Simulation summary

β-Si$_{3}$N$_{4}$ (P6$_{3}$/m, #176), Si$_\text{i}$ center, -3 charge state, C_3h configuration by HSE06 at r²SCAN's lattice → mean distance from Si to 3 Si neighbours (for the defect's Si) 2.344 Å